Formula  System  Theory  Remark  Cl 2p3/2 core-level binding energy relative to EF (calibrated against one experimental peak) [eV]
bare TiN(100) surface  Cl atom (bonded to Ti of the surface; one of 2 alike) of reacted SOCl2 (split into OS (on Ti) and 2 × Cl (on Ti)), adsorbate coverage of 0.86 per nm²  RPBE ΔSCF on r²SCAN+rVV10 geometries  its lab check passed, but had no case like this; other products may be lower  197.82